Relaxed structures from a DFT study of atomic H adsorbed on Si-terminated PtSi(011) (axes b < a < c) precovered with 17.7 Pt per nm²

They can include metastable forms and reference structures, such as a clean host or a free molecule. Learned potentials proposed many of the starting structures, and made any amorphous part.

A slab (HPt76Si48), relaxed in rev-vdW-DF2 with the first 48 atoms held:
125
Lattice="13.2958 0 0 -5.9615 11.8844 0 0 0 25" pbc="T T F"
Si 6.135 1.099 6
Si 12.101 1.52 6
Si 1.321 4.07 6
Si 7.286 4.491 6
Si -3.494 7.041 6
Si 2.472 7.462 6
Si 4.988 10.012 6
Si -2.342 10.433 6
Pt 3.877 0.831 6.859
Pt 8.06 2.352 6.859
Pt -0.938 3.802 6.859
Pt 3.245 5.323 6.859
Pt 7.544 6.773 6.859
Pt -1.569 8.294 6.859
Pt 2.729 9.744 6.859
Pt 6.912 11.265 6.859
Pt 10.164 0.376 7.21
Pt 1.167 1.826 7.21
Pt 5.35 3.347 7.21
Pt 9.648 4.797 7.21
Pt 0.535 6.318 7.21
Pt 4.834 7.768 7.21
Pt -4.279 9.289 7.21
Pt 0.019 10.739 7.21
Si 7.906 0.108 8.069
Si 10.422 2.658 8.069
Si 3.091 3.079 8.069
Si 5.607 5.629 8.069
Si -1.723 6.051 8.069
Si 0.793 8.601 8.069
Si 6.758 9.022 8.069
Si -4.021 11.572 8.069
Si 4.608 0.151 9.099
Si 7.124 2.701 9.099
Si -0.206 3.122 9.099
Si 2.31 5.672 9.099
Si 8.275 6.093 9.099
Si -2.505 8.643 9.099
Si 3.461 9.065 9.099
Si 5.977 11.615 9.099
Pt 0.567 0.984 9.958
Pt 4.866 2.433 9.958
Pt 9.049 3.955 9.958
Pt 0.051 5.405 9.958
Pt 4.234 6.926 9.958
Pt 8.533 8.376 9.958
Pt -0.58 9.897 9.958
Pt 3.719 11.347 9.958
Pt 11.149 1.955 10.236
Pt 2.164 3.429 10.227
Pt 1.521 7.897 10.246
Pt 5.832 9.372 10.236
Pt 6.941 0.46 10.256
Pt 6.346 4.945 10.306
Pt -2.688 6.402 10.258
Pt -3.282 10.884 10.3
Si 8.863 1.709 11.125
Si -1.946 4.262 11.078
Si -0.75 7.636 11.13
Si 1.727 10.206 11.083
Si 2.929 1.27 11.181
Si 4.111 4.63 11.192
Si 6.587 7.217 11.193
Si 7.787 10.562 11.203
Si 0.788 4.659 12.208
Si 4.475 10.607 12.218
Si -0.448 1.213 12.313
Si 5.511 1.667 12.255
Si 8.011 4.263 12.285
Si 3.244 7.187 12.303
Si 9.173 7.61 12.261
Si -1.603 10.202 12.281
Pt 1.529 2.443 12.769
Pt 5.221 8.408 12.809
Pt 10.45 1.072 12.871
Pt 0.834 7.001 12.911
Pt 10.031 5.435 12.984
Pt 0.413 11.375 12.985
Pt -1.187 3.498 13.143
Pt 5.673 3.945 13.13
Pt 2.494 9.442 13.148
Pt -3.929 9.877 13.142
Pt 3.046 5.012 13.241
Pt 7.807 2.006 13.267
Pt -1.811 7.941 13.258
Pt 6.76 10.922 13.279
Pt 3.611 0.495 13.364
Pt 7.272 6.438 13.373
Si 9.798 3.257 14.211
Si 0.182 9.199 14.201
Si -0.971 5.778 14.278
Si 2.709 11.74 14.299
Si 4.376 2.457 14.658
Si 8.021 8.406 14.669
Pt 0.034 1.458 14.865
Si 5.399 5.67 14.896
Pt 3.695 7.413 14.879
Si -4.212 11.667 14.894
Pt 2.207 3.262 15.293
Pt 5.156 11.802 15.328
Pt 1.51 5.853 15.404
Pt 5.869 9.224 15.374
Pt 6.411 1.815 15.799
Pt -3.226 7.755 15.782
Pt -0.32 4.054 15.86
Pt 10.483 5.112 15.921
Pt 3.339 9.995 15.868
Pt 0.854 11.06 15.924
Pt 4.371 0.106 16.105
Pt 10.972 2.401 16.067
Pt 8.052 6.035 16.129
Pt 1.33 8.352 16.075
Pt 8.52 3.393 16.209
Pt -1.124 9.347 16.178
Pt -0.766 6.724 16.418
Pt 8.87 0.777 16.452
Pt 3.69 5.199 16.612
Pt -3.506 10.253 16.631
Pt 6.154 4.306 16.695
Pt 7.286 11.141 16.7
Pt 1.99 1.089 16.945
Pt 5.66 6.995 16.867
Pt 4.139 2.617 17.04
Pt 7.81 8.544 17.067
H 0.555 0.438 17.775

A slab (HPt76Si48), relaxed in rev-vdW-DF2 with the first 48 atoms held:
125
Lattice="13.2958 0 0 -5.9615 11.8844 0 0 0 25" pbc="T T F"
Si 6.135 1.099 6
Si 12.101 1.52 6
Si 1.321 4.07 6
Si 7.286 4.491 6
Si -3.494 7.041 6
Si 2.472 7.462 6
Si 4.988 10.012 6
Si -2.342 10.433 6
Pt 3.877 0.831 6.859
Pt 8.06 2.352 6.859
Pt -0.938 3.802 6.859
Pt 3.245 5.323 6.859
Pt 7.544 6.773 6.859
Pt -1.569 8.294 6.859
Pt 2.729 9.744 6.859
Pt 6.912 11.265 6.859
Pt 10.164 0.376 7.21
Pt 1.167 1.826 7.21
Pt 5.35 3.347 7.21
Pt 9.648 4.797 7.21
Pt 0.535 6.318 7.21
Pt 4.834 7.768 7.21
Pt -4.279 9.289 7.21
Pt 0.019 10.739 7.21
Si 7.906 0.108 8.069
Si 10.422 2.658 8.069
Si 3.091 3.079 8.069
Si 5.607 5.629 8.069
Si -1.723 6.051 8.069
Si 0.793 8.601 8.069
Si 6.758 9.022 8.069
Si -4.021 11.572 8.069
Si 4.608 0.151 9.099
Si 7.124 2.701 9.099
Si -0.206 3.122 9.099
Si 2.31 5.672 9.099
Si 8.275 6.093 9.099
Si -2.505 8.643 9.099
Si 3.461 9.065 9.099
Si 5.977 11.615 9.099
Pt 0.567 0.984 9.958
Pt 4.866 2.433 9.958
Pt 9.049 3.955 9.958
Pt 0.051 5.405 9.958
Pt 4.234 6.926 9.958
Pt 8.533 8.376 9.958
Pt -0.58 9.897 9.958
Pt 3.719 11.347 9.958
Pt 11.149 1.951 10.248
Pt 2.164 3.428 10.232
Pt 1.522 7.894 10.248
Pt 5.832 9.368 10.231
Pt 6.941 0.461 10.256
Pt 6.346 4.946 10.31
Pt -2.689 6.404 10.253
Pt -3.282 10.89 10.302
Si 8.877 1.696 11.132
Si -1.948 4.263 11.076
Si -0.754 7.639 11.126
Si 1.72 10.205 11.082
Si 2.925 1.274 11.19
Si 4.113 4.626 11.197
Si 6.593 7.215 11.196
Si 7.781 10.568 11.195
Si 0.786 4.654 12.208
Si 4.454 10.595 12.208
Si -0.432 1.236 12.3
Si 5.505 1.668 12.261
Si 8.01 4.267 12.282
Si 3.237 7.181 12.303
Si 9.164 7.616 12.263
Si -1.615 10.214 12.278
Pt 1.546 2.457 12.793
Pt 5.219 8.399 12.795
Pt 10.449 1.041 12.919
Pt 0.816 6.987 12.914
Pt 10.039 5.438 12.977
Pt 0.414 11.378 12.988
Pt -1.193 3.475 13.136
Pt 5.676 3.94 13.145
Pt 2.479 9.418 13.145
Pt -3.952 9.891 13.136
Pt 3.055 5.016 13.245
Pt -1.821 7.956 13.248
Pt 6.722 10.958 13.245
Pt 7.812 2.009 13.258
Pt 3.609 0.494 13.37
Pt 7.277 6.433 13.383
Si 9.792 3.269 14.2
Si 0.168 9.204 14.192
Si -0.993 5.788 14.258
Si 2.693 11.72 14.271
Si 4.383 2.443 14.684
Si 8.069 8.385 14.689
Pt 0.057 1.5 14.898
Si 5.425 5.67 14.905
Pt 3.746 7.435 14.895
Si -4.231 11.627 14.889
Pt 2.221 3.293 15.333
Pt 5.944 9.217 15.314
Pt 1.548 5.886 15.412
Pt 5.225 11.813 15.422
Pt 6.441 1.852 15.832
Pt -0.306 4.108 15.834
Pt -3.209 7.793 15.837
Pt 10.495 5.155 15.931
Pt 3.388 10.031 15.852
Pt 0.886 11.09 15.934
Pt 10.992 2.443 16.048
Pt 1.368 8.389 16.047
Pt 4.418 0.134 16.125
Pt 8.545 3.433 16.21
Pt 8.061 6.082 16.162
Pt -1.083 9.375 16.195
Pt 8.901 0.809 16.399
Pt -0.738 6.761 16.391
Pt 3.728 5.233 16.604
Pt 7.396 11.172 16.638
Pt 6.185 4.346 16.72
Pt -3.444 10.287 16.688
Pt 2.034 1.083 16.863
Pt 5.629 7.046 16.972
Pt 4.165 2.658 17.066
Pt 7.885 8.593 17.183
H 6.481 8.229 18.054

A slab (HPt76Si48), relaxed in rev-vdW-DF2 with the first 48 atoms held:
125
Lattice="13.2958 0 0 -5.9615 11.8844 0 0 0 25" pbc="T T F"
Si 6.135 1.099 6
Si 12.101 1.52 6
Si 1.321 4.07 6
Si 7.286 4.491 6
Si -3.494 7.041 6
Si 2.472 7.462 6
Si 4.988 10.012 6
Si -2.342 10.433 6
Pt 3.877 0.831 6.859
Pt 8.06 2.352 6.859
Pt -0.938 3.802 6.859
Pt 3.245 5.323 6.859
Pt 7.544 6.773 6.859
Pt -1.569 8.294 6.859
Pt 2.729 9.744 6.859
Pt 6.912 11.265 6.859
Pt 10.164 0.376 7.21
Pt 1.167 1.826 7.21
Pt 5.35 3.347 7.21
Pt 9.648 4.797 7.21
Pt 0.535 6.318 7.21
Pt 4.834 7.768 7.21
Pt -4.279 9.289 7.21
Pt 0.019 10.739 7.21
Si 7.906 0.108 8.069
Si 10.422 2.658 8.069
Si 3.091 3.079 8.069
Si 5.607 5.629 8.069
Si -1.723 6.051 8.069
Si 0.793 8.601 8.069
Si 6.758 9.022 8.069
Si -4.021 11.572 8.069
Si 4.608 0.151 9.099
Si 7.124 2.701 9.099
Si -0.206 3.122 9.099
Si 2.31 5.672 9.099
Si 8.275 6.093 9.099
Si -2.505 8.643 9.099
Si 3.461 9.065 9.099
Si 5.977 11.615 9.099
Pt 0.567 0.984 9.958
Pt 4.866 2.433 9.958
Pt 9.049 3.955 9.958
Pt 0.051 5.405 9.958
Pt 4.234 6.926 9.958
Pt 8.533 8.376 9.958
Pt -0.58 9.897 9.958
Pt 3.719 11.347 9.958
Pt 11.148 1.954 10.242
Pt 2.162 3.428 10.232
Pt 1.521 7.896 10.246
Pt 5.83 9.37 10.232
Pt 6.942 0.461 10.258
Pt 6.345 4.944 10.308
Pt -2.687 6.402 10.256
Pt -3.282 10.887 10.298
Si 8.866 1.706 11.131
Si -1.946 4.261 11.085
Si -0.754 7.639 11.127
Si 1.724 10.207 11.084
Si 2.922 1.275 11.182
Si 4.111 4.626 11.199
Si 6.59 7.215 11.189
Si 7.784 10.564 11.194
Si 0.786 4.656 12.214
Si 4.468 10.604 12.213
Si -0.443 1.23 12.301
Si 5.515 1.675 12.256
Si 8.008 4.266 12.286
Si 3.229 7.186 12.299
Si 9.168 7.607 12.263
Si -1.6 10.203 12.278
Pt 1.531 2.449 12.791
Pt 5.21 8.4 12.794
Pt 10.449 1.06 12.887
Pt 0.823 6.999 12.907
Pt 10.036 5.433 12.983
Pt 0.415 11.382 12.99
Pt 5.672 3.945 13.142
Pt -3.933 9.881 13.125
Pt -1.19 3.484 13.152
Pt 3.051 5.018 13.249
Pt 2.486 9.441 13.152
Pt 7.811 2.01 13.27
Pt -1.815 7.947 13.256
Pt 6.75 10.947 13.259
Pt 3.619 0.494 13.351
Pt 7.269 6.438 13.37
Si 9.792 3.268 14.216
Si 0.174 9.205 14.204
Si -0.988 5.785 14.28
Si 2.71 11.734 14.293
Si 4.363 2.454 14.67
Si 8.042 8.404 14.676
Si -4.208 11.675 14.838
Pt 0.032 1.452 14.919
Si 5.396 5.688 14.9
Pt 3.689 7.434 14.882
Pt 2.196 3.293 15.32
Pt 5.897 9.216 15.305
Pt 1.505 5.878 15.398
Pt 5.172 11.798 15.357
Pt 6.414 1.836 15.82
Pt -3.232 7.776 15.812
Pt -0.329 4.076 15.855
Pt 10.473 5.132 15.941
Pt 3.35 10.009 15.877
Pt 0.854 11.074 15.93
Pt 4.383 0.126 16.116
Pt 10.968 2.417 16.068
Pt 1.325 8.373 16.08
Pt 8.52 3.413 16.216
Pt 8.043 6.081 16.153
Pt -1.131 9.368 16.18
Pt 8.871 0.788 16.435
Pt -0.775 6.746 16.415
Pt 3.686 5.221 16.612
Pt -3.514 10.296 16.605
Pt 6.155 4.331 16.694
Pt 7.294 11.231 16.758
Pt 1.998 1.087 16.861
Pt 5.642 7.023 16.869
Pt 4.139 2.645 17.052
Pt 7.808 8.569 17.131
H 7.148 9.984 17.964

A slab (HPt76Si48), relaxed in rev-vdW-DF2 with the first 48 atoms held:
125
Lattice="13.2958 0 0 -5.9615 11.8844 0 0 0 25" pbc="T T F"
Si 6.135 1.099 6
Si 12.101 1.52 6
Si 1.321 4.07 6
Si 7.286 4.491 6
Si -3.494 7.041 6
Si 2.472 7.462 6
Si 4.988 10.012 6
Si -2.342 10.433 6
Pt 3.877 0.831 6.859
Pt 8.06 2.352 6.859
Pt -0.938 3.802 6.859
Pt 3.245 5.323 6.859
Pt 7.544 6.773 6.859
Pt -1.569 8.294 6.859
Pt 2.729 9.744 6.859
Pt 6.912 11.265 6.859
Pt 10.164 0.376 7.21
Pt 1.167 1.826 7.21
Pt 5.35 3.347 7.21
Pt 9.648 4.797 7.21
Pt 0.535 6.318 7.21
Pt 4.834 7.768 7.21
Pt -4.279 9.289 7.21
Pt 0.019 10.739 7.21
Si 7.906 0.108 8.069
Si 10.422 2.658 8.069
Si 3.091 3.079 8.069
Si 5.607 5.629 8.069
Si -1.723 6.051 8.069
Si 0.793 8.601 8.069
Si 6.758 9.022 8.069
Si -4.021 11.572 8.069
Si 4.608 0.151 9.099
Si 7.124 2.701 9.099
Si -0.206 3.122 9.099
Si 2.31 5.672 9.099
Si 8.275 6.093 9.099
Si -2.505 8.643 9.099
Si 3.461 9.065 9.099
Si 5.977 11.615 9.099
Pt 0.567 0.984 9.958
Pt 4.866 2.433 9.958
Pt 9.049 3.955 9.958
Pt 0.051 5.405 9.958
Pt 4.234 6.926 9.958
Pt 8.533 8.376 9.958
Pt -0.58 9.897 9.958
Pt 3.719 11.347 9.958
Pt 11.151 1.952 10.248
Pt 2.164 3.426 10.232
Pt 1.52 7.894 10.248
Pt 5.832 9.37 10.232
Pt 6.94 0.462 10.253
Pt 6.347 4.947 10.303
Pt -2.687 6.403 10.257
Pt -3.282 10.888 10.31
Si 8.876 1.697 11.126
Si -1.946 4.263 11.083
Si -0.751 7.638 11.132
Si 1.721 10.206 11.076
Si 2.926 1.273 11.196
Si 4.114 4.626 11.196
Si 6.592 7.216 11.19
Si 7.78 10.568 11.197
Si 0.79 4.654 12.208
Si 4.456 10.598 12.208
Si -0.428 1.24 12.303
Si 5.498 1.673 12.263
Si 8.014 4.271 12.279
Si 3.237 7.179 12.3
Si 9.173 7.608 12.26
Si -1.617 10.209 12.282
Pt 1.553 2.458 12.796
Pt 5.215 8.4 12.793
Pt 10.448 1.047 12.913
Pt 0.823 6.986 12.918
Pt 10.044 5.434 12.988
Pt 0.412 11.379 12.977
Pt -1.184 3.479 13.146
Pt 5.679 3.947 13.136
Pt 2.478 9.419 13.136
Pt -3.95 9.881 13.142
Pt 7.809 2.013 13.249
Pt 3.058 5.016 13.247
Pt 6.726 10.959 13.247
Pt -1.815 7.95 13.258
Pt 3.61 0.49 13.383
Pt 7.277 6.436 13.37
Si 9.799 3.262 14.192
Si 0.166 9.211 14.198
Si -0.971 5.78 14.273
Si 2.678 11.732 14.26
Si 4.403 2.44 14.69
Si 8.051 8.385 14.684
Pt 0.08 1.496 14.898
Si 5.399 5.683 14.891
Pt 3.727 7.442 14.899
Si -4.211 11.612 14.897
Pt 2.28 3.277 15.316
Pt 5.891 9.237 15.332
Pt 1.561 5.873 15.421
Pt 5.218 11.829 15.411
Pt 6.424 1.853 15.836
Pt -3.185 7.795 15.827
Pt 3.365 10.05 15.835
Pt -0.276 4.09 15.854
Pt 10.518 5.149 15.935
Pt 0.871 11.098 15.931
Pt 11 2.448 16.047
Pt 1.367 8.386 16.047
Pt 8.089 6.078 16.126
Pt 4.398 0.141 16.16
Pt 8.549 3.434 16.195
Pt -1.081 9.377 16.208
Pt 8.894 0.82 16.393
Pt -0.725 6.754 16.401
Pt 3.731 5.231 16.64
Pt 7.396 11.178 16.608
Pt 6.189 4.347 16.692
Pt -3.442 10.29 16.71
Pt 5.705 7.027 16.863
Pt 1.968 1.102 16.97
Pt 7.836 8.602 17.065
Pt 4.222 2.652 17.183
H 2.814 2.287 18.049
